[revTPSS] KNaBiNbO6 (F-43m) (remark: doubtful): orientationally averaged effective hole mass (harmonic average) = 1.491 m_e
[PBE+D3(BJ)] Al4SbP3 (P-43m): orientationally averaged effective hole mass (harmonic average) = 0.288 m_e, highest zone-center phonon frequency of the computed cell = 413.3 cm^-1, ΔH_mix relative to AlSb (F-43m) and AlP (F-43m) = 63.92 meV/atom
[DFT (LDA)] Sc3PO7 (R3m): orientationally averaged effective hole mass (harmonic average) = 2.916 m_e
[DFT-r2SCAN] HfZrSiGeO8 (P2) (remark: doubtful): orientationally averaged effective hole mass (harmonic average) = 5.085 m_e
[DFT-PBEsol] In2AlGaO6 (Cm) (remark: doubtful): orientationally averaged effective hole mass (harmonic average) = 8.059 m_e
[DFT-r2SCAN] CsPbIBr2 (P4/mmm): orientationally averaged effective hole mass (harmonic average) = 0.170 m_e
[DFT-PBE] Y3Ga2InN6 (Cm): orientationally averaged effective hole mass (harmonic average) = 0.585 m_e
[DFT-PBE] ordered Cs0.8Rb0.2F (C2/m) (remark: doubtful): orientationally averaged effective hole mass (harmonic average) = 2.829 m_e
[DFT (LDA)] GeBiSbTe4 (R3m): orientationally averaged effective hole mass (harmonic average) = 0.058 m_e
[DFT-r2SCAN] GaAlS3 (C2/m) (remark: doubtful): orientationally averaged effective hole mass (harmonic average) = 0.521 m_e
[DFT-PBEsol] HfSiO4 (I4_1/amd): orientationally averaged effective hole mass (harmonic average) = 2.359 m_e
[DFT (LDA)] ScInSiGeO7 (P1): orientationally averaged effective hole mass (harmonic average) = 1.934 m_e